- Sc5HfN4 (C2/m), interstitial H: r²SCAN binding energy of one added H atom 0.74 eV, volume that one added H atom takes up -0.9 Å³, change of the cell's net moment with one H atom added 0.00 μB
- Sr2Pt7Ga12 (P-6), interstitial H: BEEF-vdW binding energy of one added H atom -0.44 eV, volume that one added H atom takes up 4.2 Å³, change of the cell's net moment with one H atom added 0.00 μB